r2SCANh run on Lu₄As₂O₉ (space group #1) finished: calculated smallest direct gap = 4.06 eV, calculated SOC-corrected band gap = 3.76 eV, mass density = 6.92 g/cm³, E_hull (compound itself excluded from the hull) = 189 meV/atom